{"formula": "Al8N3As4Sb", "sg": "No. 156", "xc": "DFT-r2SCAN", "remark": "doubtful: the result may have an error that comes from the set-up or the analysis", "mean distance from the Al site to its first shell of neighbours [Å]": 2.252}
{"formula": "FeAlSi", "sg": "C2/m", "xc": "DFT-PBEsol", "mean distance from the Al site to its first shell of neighbours [Å]": 2.501}